Relaxed structures from a DFT study of interstitial Zn at the Ga core of the 30° Shockley partial in GaP (F-43m)

They can include metastable forms and reference structures, such as a clean host or a free molecule. Learned potentials proposed many of the starting structures, and made any amorphous part.

The defect in the dipole's cell (Ga288P288Zn), relaxed in r2SCAN:
577
Lattice="20.6184 -18.908 0.9328 19.5518 18.908 -0.8187 0 0 15.4207" pbc="T T T"
P 12.015 9.037 -0.338
Ga 27.619 9.83 -0.277
P 16.533 5.895 -0.174
Ga 25.438 6.674 -0.201
P 18.738 9.033 -0.155
P 25.409 9.031 -0.203
Ga 14.258 9.821 -0.219
Ga 20.965 9.815 -0.151
P 14.284 12.187 -0.192
Ga 16.597 3.539 -0.111
Ga 23.285 3.53 -0.098
P 23.221 5.888 -0.149
Ga 18.764 6.674 -0.144
P 20.967 12.175 -0.116
Ga 16.526 12.97 -0.121
Ga 23.187 12.959 -0.144
P 23.21 15.319 -0.07
P 16.591 15.331 -0.035
Ga 18.831 16.133 -0.013
P 12.471 -0.443 0.142
Ga 14.626 0.396 0.053
Ga 25.826 -2.753 0.228
Ga 12.492 -2.808 0.279
P 28.145 -6.706 0.39
P 30.408 -3.54 0.408
Ga 10.314 -6.059 0.452
Ga 30.387 -5.908 0.529
P 10.345 -3.744 0.458
P 8.068 -6.737 0.571
Ga 5.862 -2.789 0.69
Ga 32.666 -2.73 0.809
P 5.907 -0.412 0.825
Ga 3.758 0.423 0.931
P 39.644 -0.406 1.065
Ga 37.442 0.398 1.131
P 4.058 2.771 1.158
Ga 6.327 3.54 1.222
P 32.894 -0.364 1.269
P 6.383 5.901 1.322
Ga 33.17 3.607 1.454
P 33.201 5.957 1.48
Ga 8.638 6.656 1.504
P 9.214 -0.602 1.617
P 10.985 2.695 1.627
P 30.96 2.879 1.605
Ga 28.758 6.729 1.605
P 28.742 9.075 1.629
Ga 10.901 9.835 1.576
Ga 13.213 3.528 1.734
P 13.162 5.888 1.662
P 26.559 5.9 1.715
Ga 15.4 6.676 1.74
P 15.385 9.038 1.721
Ga 24.298 9.812 1.734
P 28.927 -0.409 1.842
P 17.723 2.746 1.839
P 24.406 2.746 1.831
Ga 19.947 3.53 1.846
Ga 26.615 3.537 1.764
P 19.883 5.888 1.791
Ga 22.107 6.671 1.779
P 22.078 9.03 1.772
Ga 17.62 9.82 1.771
P 17.636 12.182 1.808
P 24.293 12.17 1.765
Ga 19.866 12.969 1.823
Ga 24.535 0.386 1.928
P 19.918 15.331 1.905
Ga 22.143 16.13 1.886
P 15.649 -0.4 2.033
P 22.322 -0.405 1.968
Ga 11.305 0.373 1.996
Ga 17.86 0.392 1.989
P 18.01 -16.139 2.127
Ga 20.233 -15.344 2.093
P 20.232 -3.544 2.107
Ga 15.777 -2.759 2.134
Ga 22.456 -2.761 2.109
P 20.295 -12.982 2.167
Ga 15.864 -12.179 2.225
Ga 22.526 -12.198 2.178
P 15.867 -9.823 2.247
P 22.547 -9.836 2.205
Ga 24.783 -9.056 2.249
Ga 18.088 -9.042 2.205
P 18.066 -6.684 2.188
P 24.774 -6.693 2.223
Ga 20.29 -5.902 2.173
P 13.572 -3.561 2.223
P 26.974 -3.543 2.197
Ga 29.213 -2.736 2.246
Ga 13.611 -5.921 2.264
Ga 27.012 -5.907 2.29
Ga 9.189 -2.89 2.309
Ga 30.962 0.634 2.296
P 29.279 -9.874 2.396
Ga 11.417 -9.074 2.372
P 11.403 -6.724 2.4
P 31.546 -6.703 2.471
Ga 6.955 -5.959 2.511
P 6.973 -3.608 2.563
Ga 7.214 0.39 2.633
Ga 33.79 -5.916 2.663
P 33.841 -3.551 2.734
Ga 36.104 -2.777 2.836
P 2.734 -0.408 2.865
Ga 0.537 0.403 2.923
P 36.352 -0.419 3.044
P 7.499 2.708 3.137
Ga 34.174 0.405 3.173
P 34.263 2.785 3.347
Ga 32.096 6.725 3.426
Ga 9.779 3.442 3.481
Ga 29.887 3.696 3.538
P 9.775 5.831 3.463
P 29.858 6.02 3.534
P 12.02 9.027 3.527
Ga 12.016 6.653 3.57
Ga 25.445 6.681 3.648
P 25.415 9.04 3.649
Ga 14.259 9.823 3.639
Ga 27.63 9.836 3.573
P 14.349 2.74 3.704
P 27.731 2.75 3.68
Ga 16.587 3.529 3.748
P 16.527 5.888 3.683
P 23.228 5.891 3.703
Ga 18.76 6.672 3.711
P 18.739 9.033 3.7
Ga 20.968 9.818 3.704
P 14.281 12.191 3.668
P 20.979 12.181 3.738
Ga 16.522 12.971 3.74
Ga 23.202 12.971 3.71
Ga 27.82 0.363 3.791
P 21.074 2.744 3.781
Ga 23.288 3.531 3.753
P 16.58 15.332 3.829
P 23.256 15.335 3.782
Ga 18.817 16.13 3.848
P 19.002 -0.402 3.908
P 25.616 -0.407 3.888
Ga 14.473 0.391 3.931
Ga 21.209 0.387 3.885
P 21.333 -16.137 4.015
Ga 23.571 -15.34 4.026
Ga 19.114 -2.759 4.026
P 12.23 -0.418 4.04
Ga 16.915 -15.331 4.075
P 16.968 -12.971 4.137
P 23.64 -12.98 4.109
Ga 19.188 -12.188 4.104
P 19.2 -9.827 4.13
Ga 21.428 -9.046 4.129
P 21.41 -6.687 4.11
Ga 16.953 -5.905 4.118
Ga 23.642 -5.908 4.134
P 16.9 -3.548 4.057
P 23.588 -3.549 4.059
Ga 12.439 -2.771 4.138
Ga 25.818 -2.759 4.089
Ga 25.883 -12.201 4.172
P 25.915 -9.834 4.19
Ga 14.758 -9.049 4.186
P 14.737 -6.695 4.176
P 28.173 -6.671 4.245
P 30.449 -3.456 4.244
P 12.545 -9.841 4.268
Ga 28.161 -9.049 4.295
Ga 10.259 -5.901 4.315
Ga 30.418 -5.846 4.344
P 10.22 -3.509 4.328
P 8.059 -6.718 4.425
Ga 5.934 -2.789 4.538
P 6.187 -0.422 4.635
Ga 32.739 -2.733 4.668
Ga 3.941 0.397 4.754
Ga 31.017 0.632 4.765
P 39.591 -0.409 4.941
Ga 37.393 0.398 5.01
P 4.09 2.76 5.004
P 33.066 -0.411 5.092
Ga 6.347 3.531 5.062
P 6.394 5.898 5.165
Ga 33.189 3.625 5.289
P 33.207 5.97 5.339
P 30.99 2.886 5.424
Ga 8.644 6.661 5.351
Ga 10.896 9.857 5.421
P 10.943 2.671 5.507
P 13.152 5.869 5.525
Ga 28.75 6.743 5.481
P 28.739 9.086 5.49
Ga 13.194 3.502 5.601
Ga 26.606 3.541 5.596
P 19.884 5.888 5.643
P 26.554 5.904 5.568
Ga 15.394 6.666 5.596
Ga 22.108 6.67 5.63
P 15.384 9.03 5.575
P 22.077 9.028 5.626
Ga 17.62 9.815 5.625
Ga 24.296 9.81 5.587
P 24.287 12.165 5.625
P 29.061 -0.349 5.71
P 17.727 2.746 5.69
P 24.398 2.747 5.685
Ga 19.95 3.531 5.698
P 17.64 12.177 5.66
Ga 19.87 12.968 5.675
Ga 22.152 16.136 5.727
P 15.67 -0.406 5.829
P 22.302 -0.406 5.836
Ga 17.873 0.391 5.809
Ga 24.506 0.387 5.801
P 19.927 15.33 5.752
P 18.003 -16.14 5.986
Ga 20.227 -15.34 5.953
P 20.293 -12.979 6.024
Ga 22.524 -12.189 6.035
P 18.065 -6.682 6.05
Ga 20.288 -5.902 6.032
P 13.574 -3.566 6.045
P 20.23 -3.544 5.968
P 26.997 -3.52 6.049
Ga 15.779 -2.763 5.972
Ga 22.453 -2.762 5.967
Ga 11.175 0.364 6.046
Ga 15.87 -12.173 6.08
P 15.869 -9.818 6.108
P 22.551 -9.827 6.06
Ga 18.09 -9.04 6.064
Ga 24.788 -9.046 6.105
P 24.786 -6.682 6.076
Ga 13.615 -5.924 6.104
Ga 27.026 -5.887 6.144
Ga 29.238 -2.685 6.088
P 29.282 -9.867 6.248
Ga 11.417 -9.075 6.194
P 11.406 -6.727 6.191
P 31.533 -6.671 6.313
Ga 6.949 -5.97 6.378
Ga 9.157 -2.887 6.378
Ga 33.784 -5.91 6.523
P 6.949 -3.623 6.457
P 33.83 -3.546 6.616
Ga 36.091 -2.766 6.699
P 2.769 -0.401 6.656
Ga 0.566 0.404 6.732
Ga 7.083 0.409 6.687
P 36.276 -0.402 6.931
P 7.461 2.738 7.014
P 9.156 -0.596 7.064
Ga 34.067 0.419 7.057
P 34.239 2.786 7.197
Ga 9.756 3.464 7.349
P 9.766 5.846 7.32
Ga 32.087 6.738 7.281
Ga 29.884 3.614 7.368
P 29.868 5.968 7.379
Ga 12.01 6.664 7.421
P 12.016 9.042 7.374
Ga 27.618 9.833 7.431
P 27.707 2.777 7.527
P 16.534 5.894 7.537
Ga 25.436 6.679 7.5
P 25.408 9.035 7.504
Ga 14.261 9.823 7.491
P 14.286 12.189 7.519
Ga 27.869 0.421 7.595
P 14.374 2.739 7.558
P 21.067 2.743 7.638
Ga 16.598 3.539 7.599
Ga 23.283 3.53 7.608
P 23.22 5.889 7.559
Ga 18.765 6.674 7.566
P 18.74 9.033 7.556
Ga 20.967 9.815 7.559
P 20.968 12.175 7.596
Ga 16.528 12.97 7.59
Ga 23.188 12.959 7.567
P 23.212 15.319 7.641
P 25.659 -0.393 7.718
Ga 21.175 0.385 7.746
P 16.593 15.332 7.674
Ga 18.834 16.133 7.697
P 18.962 -0.4 7.769
Ga 14.627 0.395 7.764
P 21.343 -16.138 7.862
Ga 16.906 -15.343 7.932
Ga 23.581 -15.342 7.87
P 16.883 -3.542 7.914
P 23.596 -3.543 7.911
Ga 19.1 -2.756 7.881
Ga 25.827 -2.746 7.936
P 12.472 -0.442 7.852
P 16.962 -12.979 7.994
P 23.645 -12.982 7.955
Ga 19.185 -12.192 7.96
Ga 25.889 -12.209 8.021
P 19.202 -9.831 7.986
P 25.917 -9.839 8.043
Ga 14.747 -9.044 8.042
Ga 21.43 -9.046 7.985
P 14.722 -6.686 8.034
P 21.416 -6.686 7.965
Ga 16.941 -5.901 7.974
Ga 23.648 -5.903 7.988
Ga 12.493 -2.808 7.989
P 12.525 -9.816 8.125
P 28.168 -6.672 8.102
P 30.426 -3.451 8.105
Ga 28.16 -9.051 8.15
Ga 10.315 -6.058 8.162
Ga 30.409 -5.84 8.202
P 10.345 -3.743 8.168
P 8.068 -6.734 8.28
Ga 5.863 -2.79 8.401
Ga 32.694 -2.708 8.536
P 5.909 -0.413 8.537
Ga 3.762 0.424 8.643
P 39.643 -0.406 8.776
Ga 37.437 0.396 8.839
P 32.877 -0.362 8.943
P 4.06 2.773 8.87
Ga 6.329 3.543 8.933
P 6.385 5.904 9.032
Ga 33.168 3.61 9.15
P 33.2 5.959 9.187
Ga 8.639 6.661 9.213
P 9.215 -0.602 9.328
P 10.986 2.695 9.337
P 30.948 2.912 9.299
Ga 28.753 6.741 9.314
P 28.74 9.084 9.339
Ga 10.895 9.857 9.276
Ga 13.214 3.528 9.444
P 13.162 5.889 9.372
P 26.553 5.917 9.42
P 15.386 9.037 9.431
Ga 24.299 9.812 9.443
P 24.401 2.749 9.538
Ga 26.603 3.559 9.461
P 19.884 5.888 9.501
Ga 15.401 6.676 9.45
Ga 22.108 6.671 9.489
P 22.079 9.029 9.482
Ga 17.621 9.82 9.481
P 17.635 12.181 9.519
P 24.294 12.17 9.476
Ga 19.866 12.968 9.534
P 28.878 -0.385 9.566
Ga 24.521 0.389 9.631
P 17.723 2.746 9.55
Ga 19.948 3.53 9.556
P 19.918 15.33 9.616
Ga 22.144 16.13 9.597
P 15.65 -0.4 9.744
P 22.312 -0.404 9.674
Ga 11.306 0.373 9.706
Ga 17.861 0.392 9.699
P 18.011 -16.142 9.836
Ga 20.234 -15.344 9.804
P 20.231 -3.544 9.816
Ga 15.777 -2.758 9.844
Ga 22.455 -2.76 9.817
P 20.296 -12.982 9.878
Ga 15.864 -12.178 9.933
Ga 22.527 -12.197 9.888
P 22.55 -9.834 9.915
Ga 18.088 -9.042 9.915
P 18.066 -6.684 9.898
P 24.778 -6.689 9.932
Ga 20.289 -5.902 9.883
P 13.572 -3.56 9.934
P 26.973 -3.534 9.908
Ga 30.933 0.646 9.859
P 15.867 -9.823 9.957
Ga 24.786 -9.052 9.959
Ga 13.611 -5.919 9.975
Ga 27.016 -5.897 10.002
Ga 9.19 -2.89 10.02
Ga 29.203 -2.704 9.952
P 29.279 -9.866 10.106
Ga 11.417 -9.07 10.084
P 11.403 -6.721 10.111
P 31.533 -6.67 10.166
Ga 6.956 -5.96 10.223
P 6.974 -3.608 10.275
Ga 7.215 0.39 10.343
Ga 33.784 -5.912 10.369
P 33.837 -3.547 10.449
Ga 36.101 -2.777 10.541
P 2.734 -0.409 10.574
Ga 0.537 0.403 10.632
P 36.326 -0.416 10.748
P 7.499 2.708 10.847
Ga 34.13 0.37 10.852
P 34.248 2.76 11.038
Ga 32.097 6.726 11.135
Ga 9.779 3.443 11.19
Ga 29.878 3.712 11.241
P 9.774 5.831 11.172
P 29.855 6.032 11.241
P 12.015 9.036 11.228
Ga 12.013 6.659 11.274
Ga 14.256 9.824 11.346
Ga 27.63 9.837 11.287
P 14.35 2.74 11.414
P 27.713 2.79 11.379
P 16.528 5.888 11.393
P 23.228 5.892 11.415
Ga 18.761 6.672 11.422
Ga 25.444 6.686 11.359
P 18.74 9.032 11.41
P 25.415 9.043 11.361
Ga 20.968 9.818 11.415
P 14.274 12.191 11.376
P 20.979 12.18 11.449
Ga 16.517 12.969 11.449
Ga 23.203 12.969 11.421
Ga 27.765 0.421 11.48
P 21.073 2.744 11.492
Ga 16.588 3.529 11.459
Ga 23.288 3.532 11.463
P 16.573 15.33 11.537
P 23.256 15.334 11.493
P 19.002 -0.402 11.619
P 25.589 -0.403 11.593
Ga 14.475 0.391 11.642
Ga 21.207 0.387 11.596
Ga 18.811 16.129 11.556
P 21.333 -16.138 11.726
Ga 23.571 -15.341 11.736
Ga 19.114 -2.759 11.736
Ga 16.904 -15.344 11.778
P 16.961 -12.98 11.845
P 23.64 -12.981 11.819
Ga 19.183 -12.193 11.813
P 19.198 -9.831 11.84
Ga 21.426 -9.048 11.838
P 21.409 -6.688 11.819
Ga 16.953 -5.906 11.828
Ga 23.641 -5.908 11.844
P 16.901 -3.548 11.768
P 23.585 -3.548 11.768
Ga 12.439 -2.771 11.849
Ga 25.813 -2.753 11.798
P 12.231 -0.418 11.751
Ga 25.883 -12.201 11.883
P 25.914 -9.834 11.9
Ga 14.758 -9.049 11.896
P 14.737 -6.694 11.887
P 12.546 -9.84 11.978
Ga 28.159 -9.049 12.007
P 28.17 -6.67 11.956
Ga 10.259 -5.9 12.027
P 10.221 -3.509 12.039
P 30.44 -3.451 11.954
P 8.06 -6.717 12.138
Ga 30.414 -5.843 12.062
Ga 5.934 -2.79 12.249
P 6.187 -0.423 12.345
Ga 30.98 0.671 12.315
Ga 32.72 -2.734 12.385
Ga 3.94 0.396 12.464
P 39.581 -0.409 12.644
Ga 37.383 0.4 12.712
P 4.089 2.758 12.714
P 33.004 -0.405 12.815
Ga 6.346 3.529 12.772
P 6.393 5.895 12.876
Ga 33.185 3.609 12.987
P 33.206 5.957 13.045
P 30.98 2.88 13.119
Ga 8.643 6.657 13.061
Ga 10.893 9.853 13.129
P 10.942 2.671 13.217
P 13.15 5.872 13.231
Ga 28.753 6.738 13.198
P 28.741 9.082 13.204
Ga 13.193 3.504 13.309
Ga 26.602 3.551 13.31
P 26.553 5.911 13.282
Ga 15.392 6.667 13.305
Ga 22.108 6.669 13.343
P 15.381 9.031 13.284
P 22.077 9.027 13.337
Ga 17.619 9.815 13.335
Ga 24.297 9.808 13.301
P 24.287 12.164 13.337
P 29.038 -0.344 13.385
P 17.728 2.747 13.402
P 24.397 2.748 13.398
Ga 19.951 3.53 13.41
P 19.885 5.888 13.355
P 17.637 12.178 13.369
Ga 19.868 12.968 13.384
Ga 22.149 16.135 13.436
P 15.671 -0.406 13.541
P 22.299 -0.406 13.549
Ga 17.875 0.391 13.521
Ga 24.501 0.389 13.515
P 19.923 15.33 13.46
P 17.995 -16.139 13.694
Ga 20.222 -15.342 13.661
P 20.29 -12.981 13.733
Ga 22.52 -12.192 13.744
Ga 20.288 -5.904 13.742
P 20.229 -3.545 13.679
Ga 15.779 -2.763 13.683
Ga 22.452 -2.762 13.678
Ga 15.868 -12.178 13.788
P 15.868 -9.822 13.817
P 22.547 -9.83 13.77
Ga 24.784 -9.05 13.816
Ga 18.088 -9.043 13.773
P 18.064 -6.684 13.759
P 24.78 -6.686 13.786
Ga 13.616 -5.924 13.815
P 13.575 -3.566 13.755
P 26.986 -3.525 13.758
Ga 29.24 -2.717 13.815
Ga 11.175 0.364 13.756
Ga 11.418 -9.077 13.905
P 11.406 -6.728 13.902
Ga 27.019 -5.895 13.856
P 29.279 -9.873 13.958
P 31.523 -6.68 14.032
Ga 6.949 -5.971 14.09
Ga 9.156 -2.887 14.088
Ga 33.775 -5.917 14.235
P 6.949 -3.624 14.168
P 33.823 -3.553 14.32
Ga 36.085 -2.773 14.41
P 2.764 -0.401 14.364
Ga 0.559 0.402 14.439
Ga 7.082 0.408 14.397
P 36.283 -0.408 14.639
P 7.461 2.736 14.724
Zn 31.141 -0.818 14.834
P 9.155 -0.596 14.774
Ga 34.088 0.427 14.778
P 34.235 2.792 14.911
P 9.765 5.844 15.03
Ga 32.089 6.727 14.99
Ga 9.755 3.463 15.059
Ga 29.892 3.587 15.089
P 29.874 5.947 15.092
Ga 12.01 6.662 15.13
P 27.707 2.771 15.236
Ga 27.868 0.418 15.308
P 14.373 2.74 15.267
P 25.661 -0.398 15.429
P 21.069 2.742 15.35
P 18.964 -0.4 15.482
Ga 21.179 0.384 15.461
P 21.337 -16.14 15.57
Ga 16.904 -15.34 15.643
Ga 23.576 -15.347 15.579
P 16.884 -3.543 15.625
P 23.594 -3.545 15.623
Ga 19.101 -2.757 15.592
P 16.961 -12.978 15.704
P 23.639 -12.988 15.665
Ga 19.184 -12.193 15.671
Ga 25.882 -12.22 15.731
P 19.201 -9.831 15.696
Ga 21.428 -9.048 15.695
P 14.722 -6.689 15.745
P 21.414 -6.687 15.675
Ga 16.941 -5.903 15.685
Ga 23.646 -5.905 15.699
P 25.905 -9.854 15.753
P 12.525 -9.824 15.834
Ga 14.747 -9.047 15.752
Ga 28.146 -9.074 15.86
